We ran RPBE + harmonic transition-state theory on rescaled r²SCAN geometries and vibrations on Clᵢ migration in hexagonal ruthenium metal (P6₃/mmc) (in the fastest direction, nearly isotropic) (remark: not checked against measurements; the small cell strains the interstitial, raising its energy; the small cell strains the saddle, raising its energy; most of the impurity would be trapped at vacancies, so a measured diffusivity would be lower) and found that its common logarithm of the diffusion constant in m² s⁻¹ at 100 °C is -17.5, its common logarithm of the diffusion constant in m² s⁻¹ at 400 °C is -12.6, its common logarithm of the diffusion constant in m² s⁻¹ at 800 °C is -10.3, its apparent activation energy of the diffusion coefficient at 400 °C is 0.81 eV and its common logarithm of the diffusion frequency factor D₀ in m²/s at 400 °C is -6.5.
When F migration by the interstitial mechanism in Pd2Si (P-62m) (in the fastest direction, along [001]) is calculated with RPBE + harmonic transition-state theory on rescaled r²SCAN geometries and vibrations (remark: not checked against measurements), the common logarithm of the diffusion constant in m² s⁻¹ at 100 °C is -24.3, the common logarithm of the diffusion constant in m² s⁻¹ at 400 °C is -16.3, the common logarithm of the diffusion constant in m² s⁻¹ at 800 °C is -12.6, the apparent activation energy of the diffusion coefficient at 400 °C is 1.33 eV and the common logarithm of the diffusion frequency factor D₀ in m²/s at 400 °C is -6.3.
We ran PBEsol + harmonic transition-state theory on rescaled r²SCAN geometries and vibrations on Oᵢ migration in hexagonal zirconium (P6₃/mmc) (in the slowest direction, nearly isotropic) (remark: the same calculation in r2SCAN missed its lab check on diffusivities) and found that its common logarithm of the diffusion constant in m² s⁻¹ at 100 °C is -33.1, its common logarithm of the diffusion constant in m² s⁻¹ at 400 °C is -21.1, its common logarithm of the diffusion constant in m² s⁻¹ at 800 °C is -15.5, its apparent activation energy of the diffusion coefficient at 400 °C is 1.99 eV and its common logarithm of the diffusion frequency factor D₀ in m²/s at 400 °C is -6.1.
When Clᵢ migration in cubic molybdenum (Im3̄m) is calculated with r²SCAN + harmonic transition-state theory (remark: not checked against measurements; most of the impurity would be trapped at vacancies, so a measured diffusivity would be lower), the common logarithm of the diffusion constant in m² s⁻¹ at 100 °C is -9.0, the common logarithm of the diffusion constant in m² s⁻¹ at 400 °C is -8.2, the common logarithm of the diffusion constant in m² s⁻¹ at 800 °C is -7.8, the apparent activation energy of the diffusion coefficient at 400 °C is 0.13 eV and the common logarithm of the diffusion frequency factor D₀ in m²/s at 400 °C is -7.2.
When Nᵢ migration in tetragonal titanium aluminide (P4/mmm) (in the fastest direction, within the (001) plane) is calculated with r²SCAN + harmonic transition-state theory (remark: not checked against measurements; run without spin, though r2SCAN would give the crystal moments; reaching this path from the most stable site may cost more), the common logarithm of the diffusion constant in m² s⁻¹ at 100 °C is -35.4, the common logarithm of the diffusion constant in m² s⁻¹ at 400 °C is -22.4, the common logarithm of the diffusion constant in m² s⁻¹ at 800 °C is -16.4, the apparent activation energy of the diffusion coefficient at 400 °C is 2.16 eV and the common logarithm of the diffusion frequency factor D₀ in m²/s at 400 °C is -6.2.
When Hᵢ migration in cubic titanium monocarbide (Fm3̄m) (no tunneling) is calculated with r²SCAN + harmonic transition-state theory (remark: not checked against measurements; most of the impurity would be trapped at vacancies, so a measured diffusivity would be lower), the common logarithm of the diffusion constant in m² s⁻¹ at 100 °C is -12.3, the common logarithm of the diffusion constant in m² s⁻¹ at 400 °C is -9.6, the common logarithm of the diffusion constant in m² s⁻¹ at 800 °C is -8.3, the apparent activation energy of the diffusion coefficient at 400 °C is 0.46 eV and the common logarithm of the diffusion frequency factor D₀ in m²/s at 400 °C is -6.2.
We ran r²SCAN + harmonic transition-state theory on Nᵢ migration in orthorhombic rhodium silicide (Pnma) (in the slowest direction, along [100]) (remark: not checked against measurements) and found that its common logarithm of the diffusion constant in m² s⁻¹ at 100 °C is -29.1, its common logarithm of the diffusion constant in m² s⁻¹ at 400 °C is -18.9, its common logarithm of the diffusion constant in m² s⁻¹ at 800 °C is -14.1, its apparent activation energy of the diffusion coefficient at 400 °C is 1.70 eV and its common logarithm of the diffusion frequency factor D₀ in m²/s at 400 °C is -6.1.
We ran RPBE + harmonic transition-state theory on rescaled r²SCAN geometries and vibrations on Oᵢ migration in cubic nickel monoaluminide (Pm3̄m) (remark: not checked against measurements; rough, as the barrier is comparable to kT; most of the impurity would be trapped at vacancies, so a measured diffusivity would be lower) and found that its common logarithm of the diffusion constant in m² s⁻¹ at 100 °C is -8.8, its common logarithm of the diffusion constant in m² s⁻¹ at 400 °C is -8.5, its common logarithm of the diffusion constant in m² s⁻¹ at 800 °C is -8.4, its apparent activation energy of the diffusion coefficient at 400 °C is 0.05 eV and its common logarithm of the diffusion frequency factor D₀ in m²/s at 400 °C is -8.1.
We ran RPBE + harmonic transition-state theory on rescaled r²SCAN geometries and vibrations on Oᵢ migration in tetragonal Ru₂Al₃ (I4/mmm) (in the fastest direction, within the (001) plane) (remark: not checked against measurements) and found that its common logarithm of the diffusion constant in m² s⁻¹ at 100 °C is -11.9, its common logarithm of the diffusion constant in m² s⁻¹ at 400 °C is -9.5, its common logarithm of the diffusion constant in m² s⁻¹ at 800 °C is -8.3, its apparent activation energy of the diffusion coefficient at 400 °C is 0.41 eV and its common logarithm of the diffusion frequency factor D₀ in m²/s at 400 °C is -6.4.
When Nᵢ migration in cubic purple gold (Fm3̄m) is calculated with r²SCAN+rVV10 + harmonic transition-state theory on rescaled r²SCAN geometries and vibrations (remark: not checked against measurements), the common logarithm of the diffusion constant in m² s⁻¹ at 100 °C is -12.1, the common logarithm of the diffusion constant in m² s⁻¹ at 400 °C is -9.8, the common logarithm of the diffusion constant in m² s⁻¹ at 800 °C is -8.7, the apparent activation energy of the diffusion coefficient at 400 °C is 0.37 eV and the common logarithm of the diffusion frequency factor D₀ in m²/s at 400 °C is -7.0.
When Clᵢ migration in cubic iridium (Fm3̄m) is calculated with r²SCAN+rVV10 + harmonic transition-state theory on rescaled r²SCAN geometries and vibrations (remark: not checked against measurements; the small cell strains the interstitial, raising its energy; the small cell strains the saddle, raising its energy; most of the impurity would be trapped at vacancies, so a measured diffusivity would be lower), the common logarithm of the diffusion constant in m² s⁻¹ at 100 °C is -34.8, the common logarithm of the diffusion constant in m² s⁻¹ at 400 °C is -22.1, the common logarithm of the diffusion constant in m² s⁻¹ at 800 °C is -16.2, the apparent activation energy of the diffusion coefficient at 400 °C is 2.11 eV and the common logarithm of the diffusion frequency factor D₀ in m²/s at 400 °C is -6.3.
When Br migration by the interstitial mechanism in TiSi2 (Fddd) (at rest Br takes a site of Si and pushes that atom out, with a the shortest axis and c the longest, in the slowest direction, along [010]) is calculated with r²SCAN+rVV10 + harmonic transition-state theory on rescaled r²SCAN geometries and vibrations (remark: not checked against measurements; the small cell strains the saddle, raising its energy; most of the impurity would be trapped at vacancies, so a measured diffusivity would be lower), the common logarithm of the diffusion constant in m² s⁻¹ at 100 °C is -39.8, the common logarithm of the diffusion constant in m² s⁻¹ at 400 °C is -25.4, the common logarithm of the diffusion constant in m² s⁻¹ at 800 °C is -18.7, the apparent activation energy of the diffusion coefficient at 400 °C is 2.39 eV and the common logarithm of the diffusion frequency factor D₀ in m²/s at 400 °C is -7.4.